Calculated properties

Crystal	System	Theory	Remark	Result
non-crystalline In₀.₁Ge₀.₀₅S₀.₈₅	-	r²SCAN+rVV10	a learned potential made the glass	mass density (ρ) 2.66 g cm⁻³
amorphous Ta84Ba16 oxide	-	r²SCAN+rVV10	a learned potential made the glass	k_min(300 K) in the Cahill-Pohl model 0.67 W m-1 K-1; Cahill-Pohl minimum thermal conductivity at high temperature 0.71 W m-1 K-1; longitudinal wave velocity 3.72 km s⁻¹; transverse speed of sound 2.04 km s⁻¹
non-crystalline Hf₀.₄₈Sr₀.₂₂Al₀.₂Ba₀.₁O₁.₅₈	-	r²SCAN+rVV10	a learned potential made the glass; this method failed its lab check; its conductivities tend to be low	thermal conductivity at 600 K from Allen-Feldman theory 0.734 W m-1 K-1
non-crystalline Zn₀.₄Ga₀.₃Sn₀.₃O₁.₄₅	-	r²SCAN+rVV10	a learned potential made the glass; this method failed its lab check; its conductivities tend to be low	κAF(300 K) 0.806 W m-1 K-1; thermal diffusivity (300 K) 0.311 mm²/s
non-crystalline Al–O (40 at.% Al and 60 at.% O)	scandium substitutional on aluminum, site-to-site average	HSE06 hybrid DFT	this method missed its lab check; a learned potential made the glass	-1 → 0 charge transition level above the valence band top, atoms fixed in the relaxed structure of charge state -1 3.96 eV; unrelaxed charge transition level, energy below E_CBM, -1 → 0 in the -1 geometry 1.50 eV
non-crystalline Hf₀.₆₉Si₀.₂₃Y₀.₀₈O₁.₉₆	-	r²SCAN+rVV10	a learned potential made the glass	mass density (ρ) 7.512 g cm⁻³; elastic modulus (E) 115.433 GPa; avg. CN of cations 5.790; average bond distance 2.043 Å; formation energy per atom -3.548 eV per atom
amorphous Si58Ca16Ti15B11 oxide	-	r²SCAN+rVV10	a learned potential made the glass; the cells have voids	vibrational specific heat (harmonic, T = 100 K) 0.280 J g⁻¹ K⁻¹; vibrational specific heat (harmonic, T = 150 K) 0.429 J g⁻¹ K⁻¹; vibrational specific heat (harmonic, T = 200 K) 0.550 J g⁻¹ K⁻¹; vibrational specific heat (harmonic, T = 250 K) 0.649 J g⁻¹ K⁻¹; vibrational specific heat (harmonic, T = 300 K) 0.731 J g⁻¹ K⁻¹; vibrational specific heat (harmonic, T = 400 K) 0.853 J g⁻¹ K⁻¹
amorphous Si36Al34Sc23Mg7 oxynitride with 13% N	-	HSE06 hybrid DFT	a learned potential made the glass	computed band gap (tail states included) 4.501 eV
non-crystalline Hf₀.₉Ba₀.₁O₁.₉	-	r²SCAN+rVV10	a learned potential made the glass	mass density (ρ) 8.836 g cm⁻³; elastic modulus (E) 126.971 GPa; avg. CN of cations 6.449; average bond distance 2.194 Å; formation energy per atom -3.695 eV per atom
non-crystalline B₀.₆₂Si₀.₂₆Zr₀.₁₂O₁.₆₉	-	r²SCAN with HSE06's shift	a learned potential made the glass	computed band gap energy by the Tauc method 6.050 eV; index of refraction (n) for 633 nm light 1.557
non-crystalline Al–Hf–O (25 at.% Al, 12.5 at.% Hf and 62.5 at.% O)	ruthenium substitutional on aluminum	HSE06 hybrid DFT	this method missed its lab check; a learned potential made the glass	standard deviation over sites of the vertical charge transition level above the VBM, charge +3 to +2 0.65 eV; standard deviation over sites of the vertical charge transition level above the VBM, charge +2 to +1 0.38 eV; standard deviation over sites of the vertical charge transition level above the VBM, charge +1 to +2 0.45 eV; standard deviation over sites of the vertical charge transition level above the VBM, charge +1 to 0 0.57 eV; standard deviation over sites of the vertical charge transition level above the VBM, charge 0 to +1 0.52 eV; standard deviation over sites of the vertical charge transition level above the VBM, charge 0 to -1 0.56 eV
non-crystalline As₀.₂₁S₀.₇₉	-	a learned potential	-	mass density (ρ) 2.481 g cm⁻³; number density (ρN) 36.394 atoms/nm³; average coordination number 2.210
non-crystalline Ge₀.₄₁Sb₀.₀₇Se₀.₂₈S₀.₂₄	-	r²SCAN with HSE06's shift	a learned potential made the glass; this method failed a lab check: Tauc gap, between like materials	computed band gap energy by the Tauc method 1.044 eV
amorphous Hf53Zr34Ti13 oxide	-	r2SCAN meta-GGA	a learned potential made the glass	low-frequency dielectric constant 21.036
non-crystalline Ti₀.₃₅Si₀.₃₃Nb₀.₃₂O₂.₁₆	-	r²SCAN+rVV10	a learned potential made the glass; this method failed its lab check; its conductivities tend to be low	thermal conductivity at 100 K from Allen-Feldman theory 0.407 W m-1 K-1; thermal conductivity at 150 K from Allen-Feldman theory 0.556 W m-1 K-1; thermal conductivity at 200 K from Allen-Feldman theory 0.660 W m-1 K-1; thermal conductivity at 250 K from Allen-Feldman theory 0.736 W m-1 K-1; thermal conductivity at 400 K from Allen-Feldman theory 0.872 W m-1 K-1; thermal conductivity at 500 K from Allen-Feldman theory 0.920 W m-1 K-1
amorphous Al60Si40 oxynitride with 35% N	-	a learned potential	-	mass density (ρ) 2.866 g cm⁻³; number density (ρN) 85.197 atoms/nm³; cation coordination number (average) 4.190